Simulation summary

the reaction CH2OH* → HCHO* + H* on Si-terminated hexagonal MoSi2(10-11)
functional: optB88-vdW//rev-vdW-DF2
remark: not checked against measurements; the surface itself rearranges
surface reaction energy ΔE, each adsorbate in its own cell: -0.82 eV

the reaction HCHO* → CH2* + O* on Ni/Si-terminated NiSi(010) (axes b < a < c)
functional: RPBE//rev-vdW-DF2
remark: not checked against measurements
surface reaction energy ΔE, each adsorbate in its own cell: -0.96 eV

surface reaction H2_ads + Cl_ads → HCl_ads + H_ads on Mo(321)
functional: RPBE//rev-vdW-DF2
remark: not checked against measurements
surface reaction energy ΔE, each adsorbate in its own cell: 1.69 eV

bond scission of adsorbed CHCHCCH that gives CHCCHC* and H* on ruthenium (10-15)
functional: r2SCAN+rVV10//rev-vdW-DF2
remark: not checked against measurements
surface reaction energy ΔE, each adsorbate in its own cell: -0.23 eV

β-Si3N4(0001) with 6.0 × 10¹⁴ cm⁻² OH and 6.0 × 10¹⁴ cm⁻² NH, reaction O-H* + hexyne → O-(hexyne·H)* (hexyne = 3-hexyne), cell footprint 1.50 nm²
functional: r2SCAN+rVV10
remark: not checked against measurements; the slab has a lower form
reaction energy to the adsorbed products relative to the separated reactants (annealed surface): -1.48 eV

reaction Rh(acac)* + H* → Rh* + Hacac* on Rh(111), Hacac: acetylacetone (enol), acac: acetylacetonate
functional: r2SCAN+rVV10//rev-vdW-DF2
remark: this method puts whole depositions too far uphill; the slab's lower magnetic state isn't used
surface reaction energy ΔE, each adsorbate in its own cell: 0.26 eV

SiFCH3 dissociation into CH3 and SiF on the Si-terminated (011) surface of MnP-type RhSi (lattice axes b < a < c)
functional: optB88-vdW//rev-vdW-DF2
remark: not checked against measurements
surface reaction energy ΔE, each adsorbate in its own cell: 0.13 eV

phosphosilicate glass (PSG) with P:Si = 1:8 (Si32P4O74 model), reaction P=O + H2O → P(OH)-OH of one molecule with one P=O bond, mean from a sample of 3 typical bonds
functional: r2SCAN on r2SCAN+rVV10 geometries
remark: the same calculation in r2SCAN+rVV10 missed its lab check on reaction energies; the glass is a bond-switching model
E(product) − E(empty glass) − E(free molecule): 0.55 eV

NiAl(110) with 9.7 F per nm² on its terrace, etch step *AlF2 + *F → AlF3(g) (the Al is an adatom, and takes F from the terrace), 0.92 nm² cell
functional: r2SCAN+rVV10
remark: not checked against measurements; other bonds change too
reaction energy with the separated products as the final state: 1.28 eV
ΔE to the adsorbed final state, prior to desorption: -1.07 eV
ΔE_des of the gaseous product: 2.35 eV
E_des of the product from its lowest-energy adsorbed state found: 2.27 eV

unpassivated a-HfO2 surface, reaction Hf(NMe2)4 → Hf(NMe2)3* + NMe2* (dissociative adsorption), calculated in a cell of 1.19 square nanometers
functional: RPBE//r2SCAN+rVV10
remark: not checked against measurements; one patch of a glass that a learned potential made
relative energy of the product (non-interacting reactants taken as zero): -0.27 eV
reaction energy (from the separated reactants to the product, at the best site found): -0.90 eV

the reaction CO* → C* + O* on Si-terminated TaSi2(10-12)
functional: optB88-vdW//rev-vdW-DF2
remark: not checked against measurements; the surface itself rearranges
surface reaction energy ΔE, each adsorbate in its own cell: -1.10 eV

Al2SiO5 glass, reaction Si-O + NH3 → Si-NH2 + H-O of one molecule with one Si-O bond, at one 1.61 Å bond of the attacked SiO4 unit, selected for low transition-state energy, the leaving O bridging 1 Si and 1 Al at an angle of 122°
functional: r2SCAN on r2SCAN+rVV10 geometries
remark: the same calculation in r2SCAN+rVV10 missed its lab check on reaction energies; a learned potential made the glass; other bonds change too; the search is unsure in glasses with a metal; the attacked bond doesn't fully break
E(product) − E(empty glass) − E(free molecule): 0.62 eV

the reaction Si2H6* → 2 SiH3* on Si-terminated C54-TiSi2(111) precovered with 10.3 Cl per nm², 1.36 nm² cell
functional: RPBE//rev-vdW-DF2
remark: not checked against measurements; the surface itself rearranges; the layer rearranges into a lower form than its reference; an adsorbed state may be short-lived; it may split as it lands; the layer has a lower arrangement that the search missed; may include a further rebuilding of the surface
surface reaction energy ΔE, each adsorbate in its own cell: 1.86 eV

elementary step cyclo[C(CH2CH3)(SiCl2)CHCHCHCH]_ads → cyclo[C(CH2CH3)(SiCl)CHCHCHCH]_ads + Cl_ads at the Si-terminated NiSi2(111) surface
functional: RPBE//rev-vdW-DF2
remark: not checked against measurements
surface reaction energy ΔE, each adsorbate in its own cell: -0.44 eV

otherwise clean Si(001)-2×1 with one C atom in the nearest top site of the same kind that isn't bonded to the site, reaction SiH2Cl* → SiHCl* + H* (decomposition of an adsorbed fragment; the group's H moves to a surface Si atom that is three or more bonds from its site, and its Si atom bonds to a surface C atom that is two bonds from its site) at the two atoms of one dimer (Si-SiH2Cl and Si-Cl), cell cross-section 2.36 nm² parallel to the surface
functional: RPBE//r2SCAN+rVV10
remark: not checked against measurements; the reference surface relaxed to a lower form
E_rxn: -0.19 eV
reaction energy to the product, at the best site found: -0.58 eV

clean (111) facet of Ir, reaction aniline → C6H6N* + H* (by C-H scission), cell footprint 1.02 nm²
functional: optB88-vdW//r2SCAN+rVV10
remark: not checked against measurements
reaction energy to the adsorbed products relative to the separated reactants (annealed surface): -1.33 eV

bare Ag(111), etch step Cl2(g) → 2 Cl (each on 3 Ag) (Cl2 breaking its Cl-Cl bond), 1.15 nm² cell
functional: rev-vdW-DF2//r2SCAN+rVV10
remark: not checked against measurements
energy change from the separated reactants to the product: -3.29 eV

otherwise H-covered Si(110), reaction Cl* + H* → HCl(g) (recombinative desorption) at two bonded surface atoms (Ge-Cl and Ge-H), 1.25 nm² cell
functional: HSE06-D3(BJ)//r2SCAN+rVV10 with a CCSD(T) cluster correction
remark: not checked against measurements
ΔE to the non-interacting products (reaction energy): 2.21 eV
energy change of reaction up to the adsorbed products: 1.94 eV
energy of desorption of the gaseous product: 0.27 eV

adsorbate-free In2O3(111) (bixbyite), ligand transfer O* + TiF4 → O-TiF3* + F*, which hands F to a top In atom (originally bonded to 5 O), simulation cell with a 1.78 nm² cross-section parallel to the surface
functional: rev-vdW-DF2//r2SCAN+rVV10
remark: not checked against measurements; the ligand ends on another atom
energy change from the separated reactants to the product: -1.20 eV
lowest reaction energy found among the sites, separated reactants to product: -1.47 eV

hydroxylated wurtzite ZnO(0001), with 5.6 bridging OH per nm², reaction aniline → NHPh* + H* (by N-H scission), 1.08 nm² cell
functional: optB88-vdW//r2SCAN+rVV10
remark: not checked against measurements; the polar slab has an unscreened field
reaction energy to the adsorbed products, relative to the separated reactants: -1.19 eV

splitting of CH2CNCH2* into co-products CH2CN* and CH2* on the (111) face of copper
functional: rev-vdW-DF2
remark: not checked against measurements
surface reaction energy ΔE, each adsorbate in its own cell: 0.69 eV

GaN(10-10) (clean surface), etch step (*Cl)2(*N)GaCl → the surface without it + GaCl3(g) (GaCl3 leaving; once the site has reacted with 3 Cl2), computational cell spanning 0.99 nm² in the surface plane
functional: HSE06-D3(BJ)//r2SCAN+rVV10
remark: not checked against measurements; it's only for a move to another site
reaction energy (to the adsorbed products, before desorption): -1.13 eV

non-crystalline SiO2 with 4.1 surface OH groups per square nanometer, reaction O-H* + Ru(tmm)(CO)3 → O-Ru(CO)3(tmm·H)* (Ru(tmm)(CO)3 = tricarbonyl(trimethylenemethane)ruthenium) at a full inhibitor layer of acetic acid (bound by AcOH + OH* → C2H3O2* + H2O; 3.4 per nm²), cell footprint 1.45 nm²
functional: HSE06-D3(BJ)//r2SCAN+rVV10
remark: not checked against measurements; one patch of a glass that a learned potential made; the slab has a lower form
reaction energy to the adsorbed products, relative to the separated reactants: 0.97 eV

the reaction Ti(NH2)I2* → Ti(HI)(NH)I* on N/Ti-terminated TiN(100)
functional: optB88-vdW//rev-vdW-DF2
remark: this method puts whole depositions too far uphill
surface reaction energy ΔE, each adsorbate in its own cell: 2.18 eV

loss of one H atom from adsorbed IrH(PF3) to the Al/Ir-terminated IrAl(110) surface, leaving Ir(PF3)* and H*
functional: r2SCAN+rVV10//rev-vdW-DF2
remark: this method puts whole depositions too far uphill
surface reaction energy ΔE, each adsorbate in its own cell: 0.23 eV

CH2NH* dissociation to CH2N* + H* over Si-terminated HfSi(210) (lattice constants b < c < a)
functional: optB88-vdW//rev-vdW-DF2
remark: not checked against measurements
surface reaction energy ΔE, each adsorbate in its own cell: -0.21 eV

non-crystalline TiO2 with 4.1 surface OH groups per square nanometer, reaction MoCp2H2 → MoH(C5H5)2* + H* (MoCp2H2 = bis(cyclopentadienyl)dihydridomolybdenum), cell footprint 1.46 nm²
functional: r2SCAN+rVV10
remark: not checked against measurements; one patch of a glass that a learned potential made
reaction energy to the adsorbed products, relative to the separated reactants: 0.13 eV

AlN(0001) with 0.75 ML NH2 + 0.25 ML NH3 on the surface Al atoms, reaction N-H* + Mo(cht)(CO)3 → N-Mo(CO)3(cht·H)* (Mo(cht)(CO)3 = tricarbonyl(cycloheptatriene)molybdenum), cell footprint 1.00 nm²
functional: rev-vdW-DF2//r2SCAN+rVV10
remark: not checked against measurements; the polar slab has an unscreened field
reaction energy to the adsorbed products relative to the separated reactants (annealed surface): 1.31 eV

the reaction H2* + I* → HI* + H* on Al-terminated θ-CuAl2(001)
functional: rev-vdW-DF2
remark: not checked against measurements
surface reaction energy ΔE, each adsorbate in its own cell: 1.34 eV

bare W(110), reaction Mo(CO)6 → Mo(CO)6* (between the inhibitors) at a full inhibitor layer of isopropanol (bound by iPrOH → C3H7O* + ½ H2; 4.0 per nm²), less one molecule per cell,, 1.48 nm² cell
functional: r2SCAN+rVV10
remark: not checked against measurements; the inhibitors move aside, over an unknown barrier
reaction energy to the adsorbed products, relative to the separated reactants: -4.49 eV

Al(CH2CHCH2)Cl(a) → AlCl(a) + CH2CHCH2(a), RhAl(110), Al/Rh termination
functional: r2SCAN+rVV10//rev-vdW-DF2
remark: this method puts whole depositions too far uphill
surface reaction energy ΔE, each adsorbate in its own cell: -0.41 eV

CH2CC* → CHCC* + H* on the Sc/Si-terminated ScSi(010) surface (lattice constants c < a < b)
functional: r2SCAN+rVV10//rev-vdW-DF2
remark: not checked against measurements; the program warned about an electronic state
surface reaction energy ΔE, each adsorbate in its own cell: 0.18 eV